[DFT-LDA] ZrS2 in R-3m, No. 166, sheet, 4-layer stack: CBM depth below vacuum = 5.80 eV
[HSE] β-Ge3N4, (10-10) surface, 13.9 Å thick layer: CBM depth below vacuum = 5.06 eV
[WC] CaO2 in C2/c, (010) surface, 5.3 Å film: CBM depth below vacuum = 0.89 eV
[r2SCAN+SOC] Cs2PdH2 in Pnnm, No. 58, (001) surface, 13.6 Å thick layer: CBM depth below vacuum = 1.03 eV